Simulation summary

Mo substituting for V in BaHfV2O8 in P-3m1 (1 in 6) was studied in PBEsol, where its substitution energy equals 2.55 eV. P$_{\mathrm{Te}}$ (4-fold site) in Rh$_{3}$Te$_{8}$ in R$\bar{3}$, rhombohedral (1 in 24) was studied in vdW-DF-cx (remark: doubtful: it includes the strain energy of another functional's geometry), where its substitution energy equals 0.12 eV. Within HSE06, a substitutional vanadium impurity at the Ta site (site 1 of 2) in MnS$_{4}$Se$_{2}$Ta$_{2}$ in P3m1, trigonal (1 in 8) (remark: not the ground state; doubtful: it includes the strain energy of another functional's geometry) is found to have a substitution energy of 0.20 eV. Si$_{\mathrm{Ge}}$ (site 2 of 4) in CuGe$_{4}$La$_{2}$Ni in C2, monoclinic (1 in 16) was studied in r2SCAN+rVV10+SOC (remark: doubtful: it includes the strain energy of another functional's geometry), where its substitution energy equals 0.09 eV. Al$_{\mathrm{Zn}}$ in Mg$_{2}$ScZn in P4mm, tetragonal (1 in 8) was studied in BEEF-vdW, where its substitution energy equals 0.10 eV. Within r2SCAN+SOC, Sn$_{\mathrm{Al}}$ (next to 4 P) in Al$_{2}$Ga$_{3}$P$_{4}$Sb in Cm, monoclinic (1 in 6) is found to have a substitution energy of 2.38 eV. P$_{\mathrm{O}}$ in vanadium(IV) oxide(R) (1 in 16) was studied in r²SCAN (remark: doubtful), where its substitution energy equals 5.56 eV. Within r2SCAN+SOC, Hg$_{\mathrm{In}}$ in D022 InPd$_{3}$ (1 in 8) (remark: doubtful: it includes the strain energy of another functional's geometry) is found to have a substitution energy of 1.13 eV. Within SevenNet-0 (machine-learned potential), P substituting for Te in Sc2SbTe in P4/mmm (1 in 8) is found to have a substitution energy of -0.69 eV. Within PET-MAD-S 1.6 (machine-learned potential), Se$_{\mathrm{P}}$ in P$_{4}$SiSnZn$_{2}$ in I$\bar{4}$, tetragonal (1 in 16) is found to have a substitution energy of 0.02 eV. Within r²SCAN, Rh$_{\mathrm{Co}}$ in B$_{2}$CoNb in Pnma, orthorhombic (1 in 8) is found to have a substitution energy of 0.49 eV. N$_{\mathrm{O}}$ (6-fold site) in BaFeLaNbO$_{6}$ in I$\bar{4}$, tetragonal (1 in 24) was studied in r²SCAN (remark: doubtful: the reference from which the result counts may be unsound), where its substitution energy equals 2.68 eV. C$_{\mathrm{P}}$ (site 1 of 2) in Al$_{2}$In$_{2}$NP$_{3}$ in Pmm2, orthorhombic (1 in 12) was studied in AM05 (remark: doubtful: it includes the strain energy of another functional's geometry), where its substitution energy equals 2.48 eV. Cr$_{\mathrm{V}}$ in yttrium vanadate in I4$_{1}$/amd, tetragonal (1 in 8) was studied in r2SCAN+rVV10, where its substitution energy equals 2.79 eV. As$_{\mathrm{Te}}$ (site 3 of 4) in Cd$_{3}$SeTe$_{2}$ in Cm, monoclinic (1 in 12) was studied in PET-MAD-S 1.6 (machine-learned potential), where its substitution energy equals 1.18 eV. Within r2SCAN+rVV10, P$_{\mathrm{S}}$ (next to 1 Cu and 3 Ti) in CoCu$_{2}$S$_{8}$Ti$_{3}$ in R$\bar{3}$m, rhombohedral (1 in 16) (remark: doubtful: it includes the strain energy of another functional's geometry) is found to have a substitution energy of 1.72 eV. Na$_{\mathrm{Ca}}$ in CaO$_{5}$Sr$_{4}$ in I4/m, tetragonal (1 in 4) was studied in r2SCAN+D3(BJ)-ATM, where its substitution energy equals 4.69 eV. Within r²SCAN, Sn substituting for Cu in Cu2ZnSiS4 in Pmn21 (1 in 8) is found to have a substitution energy of 3.05 eV. Within PBEsol, Bi$_{\mathrm{Zn}}$ (site 1 of 2) in β-zinc diphosphide in P2$_{1}$/c, monoclinic (1 in 16) is found to have a substitution energy of 3.21 eV. Within r2SCAN+SOC, As substituting for Ge (site 1 of 2) in Ge3Si5 in I-42m (1 in 24) (remark: doubtful: it includes the strain energy of another functional's geometry) is found to have a substitution energy of 0.49 eV. Within PET-MAD-S 1.6 (machine-learned potential), Ga$_{\mathrm{Al}}$ (8-fold site) in Al$_{3}$Pd$_{5}$ in Pbam, orthorhombic (1 in 12) is found to have a substitution energy of 0.56 eV. Cd$_{\mathrm{Nb}}$ in indium orthoniobate in P2/c, monoclinic (1 in 4) was studied in PBEsol, where its substitution energy equals 11.51 eV. Within r2SCAN+rVV10, Co$_{\mathrm{Nb}}$ in δ′-niobium(III) nitride (1 in 24) is found to have a substitution energy of 3.26 eV. Within SevenNet-0 (machine-learned potential), Bi substituting for Sb in YbCuSb in Cmc21 (1 in 8) (remark: doubtful) is found to have a substitution energy of 0.56 eV.